Computed values

amorphous indium gallium zinc oxide with an atomic ratio of In:Ga:Zn = 3:2:1, O atom (bonded to 2 Ga and 1 Zn; 3.80 Å from the defect) at an O vacancy (charge +2; the missing O was bonded to 2 In, 1 Ga and 1 Zn; nearest metals Ga at 2.0 Å, In at 2.1 Å, Zn at 2.2 Å, In at 2.2 Å and In at 3.4 Å); DFT-r2SCAN (remark: such values missed their lab check; a learned potential made the glass); ¹⁷O NMR quadrupolar coupling parameter C_Q: 5.23 MHz; electric-field-gradient (EFG) asymmetry η: 0.22
amorphous In-Ga-Zn oxide (In:Ga:Zn = 5:1:6), Zn atom (bonded to 4 O; 2.81 Å from the defect) at interstitial H (charge -1; as a hydroxyl; nearest metals In at 2.7 Å, Zn at 2.7 Å, Ga at 2.8 Å, Zn at 2.8 Å and Zn at 3.3 Å); DFT-r2SCAN (remark: not checked against measurements; a learned potential made the glass; it may ionize in a larger cell; metals trap two of the electrons, and in HSE06 such forms are almost never as stable as charge +1; without the cell's charged background, about 0.2 eV higher per unit of positive charge; with the core hole its sign may differ); initial-state Zn 1s binding energy relative to the average for zinc in the defect-free film: -0.36 eV; initial-state Zn 1s core-level shift (CLS) from the same atom's binding energy in the pristine structure: 0.13 eV
amorphous indium gallium zinc oxide with an atomic ratio of In:Ga:Zn = 1:1:2, Zn atom (bonded to 4 O; 2.25 Å from the defect) at an O vacancy holding two H (charge +2; as one H on metal and a hydroxyl; the missing O was bonded to 2 In and 2 Zn; nearest metals Zn at 1.9 Å, In at 2.2 Å, In at 2.5 Å, Zn at 2.6 Å and Ga at 3.3 Å); DFT-r2SCAN (remark: such values missed their lab check; a learned potential made the glass); ⁶⁷Zn quadrupole coupling constant (C_Q): 21.7 MHz; electric-field-gradient (EFG) asymmetry η: 0.28
diamond cubic Si [Fd-3m], Pt on Si's site next to Te on Si's site, net spin 1 μB at charge +1 and 0 μB at charge 0; HISS (remark: the spin is unsure; such values missed their lab check); vertical optical emission energy, conduction band to defect, charge +1 before capture: 0.45 eV; E_abs for electron photoemission to the conduction band from q = 0 (vertical): 0.83 eV; vertical emission energy for recombination of a valence band hole with the defect in charge state 0: 0.59 eV; vertical photoionisation energy for hole release from charge state +1: 0.97 eV
perovskite-phase CaTiO3 with Sr occupying 1 of the Ca sites and Zr occupying 1 of the Ti sites in 8 formula units, single stress-free SQS, space group P1, pseudocubic axes a ≤ b ≤ c, single-domain response at 0 K and constant strain; DFT-PBEsol (remark: the same calculation in r2SCAN+rVV10 missed its lab check; the perovskite cell's tilts and polarity may come from its cation order; the cell is polar, so this may be a frozen ferroelectric's response; r2SCAN+rVV10 overestimates undoped CaTiO3's permittivity); minimum principal static relative permittivity: 101; second-largest eigenvalue of the total (electronic + ionic) dielectric tensor: 137; maximum static dielectric eigenvalue ε_max: 168
one Pd adatom at the A step of Hf(0001), the step with a square microfacet; transition-state theory on RPBE with PBEsol's prefactor (remark: the same calculation in r2SCAN+rVV10 missed its lab check on barriers; the slab's magnetism may be an artefact; the prefactor is assumed, and may be tenfold off); push-out rate per path for descending the step at 25 °C: 2.7e-07 s⁻¹; push-out rate per path for descending the step at 100 °C: 0.0017 s⁻¹; push-out rate per path for descending the step at 250 °C: 38 s⁻¹; push-out rate per path for descending the step at 400 °C: 9700 s⁻¹
amorphous GeSe, one He atom; rev-vdW-DF2 on r2SCAN+rVV10 geometries (remark: not checked against measurements; a learned potential made the glass); median E_a for permeation (highest transition state on the easiest route through the glass vs. the free gas, n = 5 cells): 0.68 eV; migration barrier from the lowest-energy site to the highest saddle point on the most favorable path through the glass, median across 5 simulation cells: 0.62 eV
Ta interstitial in a-SiO2, +3 charge state, Fermi level at the middle of the gap, averaged over supercells using the most stable site in each; r2SCAN+rVV10 on r2SCAN geometries (remark: not checked against measurements; a learned potential made the glass); E_sol vs. bulk Ta: 6.32 eV; solution energy relative to a free tantalum atom: -1.99 eV
SiH3CH3(ads) → CH3(ads) + SiH3(ads) on Si-terminated MoSi2(112) (tetragonal phase) precovered with 16.9×10¹⁴ F atoms/cm², slab cell with a surface area of 1.24 nm²; r2SCAN+rVV10//rev-vdW-DF2 (remark: the same calculation in rev-vdW-DF2 missed its lab check on clean surfaces' barriers; the layer has a lower arrangement that the search missed; the surface itself rearranges; the layer rearranges into a higher form than its reference, and a lower one may exist; may include a further rebuilding of the surface); E_a,app (from the gas-phase reactant): 3.31 eV
the second intermediate in the aqueous cleavage of the Ge-O bond of Ge(OH)3-OGe(OH)3 (a cluster model of GeO2) by H3PO4, 6 further explicit waters, etchant at 1 mol/L, associative path; at this point: adduct; ωB97M-V/SMD//B3LYP-D4; Wiberg bond index (WBI) for the Ge-O bond to the departing group: 0.39; intrinsic atomic orbital (IAO) charge on the Ge center: 1.75 e; leaving O atom charge (IAO): -0.80 e
amorphous SiO2 with a surface OH concentration of 4.1 × 10¹⁴ cm⁻², etch step (*O)SiF3 + HF(g) + NH3(g) → *OH + NH3(g) + SiF4(g) (HF breaking the last Si-O back bond, with NH3 as the proton's relay; once the site has reacted with 2 HF), Si site, starting bonds (Å): F 1.57, F 1.57, F 1.57, O 1.59, cell 1.45 nm²; r2SCAN+rVV10 (remark: one patch of a glass that a learned potential made; one site of one small amorphous model; the surface is metastable, as it has a lower form); bond length of the newly formed O–H bond in the product state: 0.96 angstrom
Ge4Se3S [P-1], interstitial P, an ordered alloy; DD-RSH-CAM (remark: a lower state may be missing; may be too deep; a charge may not be stable; this method missed its lab check); charge-state transition level (3+/+) referenced to the VBM: 0.17 eV; charge-state transition level (3+/+) under the CBM: 1.24 eV; acceptor ionization energy (0/-): 0.21 eV; charge-state transition level (0/-) under the CBM: 1.20 eV
gas-phase abstraction MoH2(EtCp)2 + CH3 → MoH2(cyclo[C(CHCH3)CHCHCHCH])(EtCp) + CH4; PW6B95-D3(BJ)//ωB97X-D3(BJ) (remark: the same calculation in ωB97M-V missed its lab check on activation energies); enthalpic barrier at 298 K from infinitely separated reactants along the doublet reaction path: 26.9 kJ mol⁻¹
corundum (Al2O3), complex of Zn on the Al site and the Cu interstitial, energetically preferred configuration in each charge state; DFT-HSE06 (remark: the supercell may bias an open shell's anisotropy; not checked against measurements); ΔE_f (q = +1, E_F = E_VBM) at a hydrostatic volume change ΔV/V_0 = -1.5%: 373 meV; ΔE_f (q = +1, E_F = E_VBM) at a hydrostatic volume change ΔV/V_0 = +1.5%: -362 meV; change in defect formation energy at -2% biaxial strain in the (001) plane for charge state +1, with the Fermi level at the VBM: 526 meV; change in defect formation energy at +2% biaxial strain in the (001) plane for charge state +1, with the Fermi level at the VBM: -273 meV; formation enthalpy change of the defect in charge state +1 with uniaxial loading along [100] to -1% strain, preferred orientation, Fermi energy at the valence-band edge: 70 meV; formation enthalpy change of the defect in charge state +1 with uniaxial loading along [100] to +1% strain, preferred orientation, Fermi energy at the valence-band edge: -81 meV
C-type O3Sc2, N on the O site, M_tot = 2 μ_B at q = +3, M_tot = 1 μ_B at q = +2; HISS (remark: one charge is never the lowest (negative U); such values missed their lab check); Franck–Condon relaxation energy in charge state +3 after a vertical transition from charge state +2: 1.48 eV; Huang–Rhys factor in charge state +3, starting from the geometry of charge state +2: 26; effective vibrational quantum ħΩ at charge +3 along the generalized coordinate Q between charge states +3 and +2: 54 meV; Franck–Condon relaxation energy in charge state +2 after a vertical transition from charge state +3: 1.49 eV; Huang–Rhys factor in charge state +2, starting from the geometry of charge state +3: 26; effective vibrational quantum ħΩ at charge +2 along the generalized coordinate Q between charge states +3 and +2: 53 meV
Ni(CH2CHCH2)2* → Ni(CH2CHCH2)(CH2CCH2)* + H* on Cl-precovered, Si-terminated NiSi2(111) (7.8 Cl/nm²), slab cell with a surface area of 1.15 nm²; harmonic transition-state theory on rev-vdW-DF2 (remark: this method missed its lab check on clean surfaces' barriers; the surface itself rearranges; the layer rearranges into a higher form than its reference, and a lower one may exist; may be too fast, as any rise to the separated fragments isn't counted); log10(s_r) at 300 °C, with s_r the reactive sticking coefficient without blocking by the layer: -20.9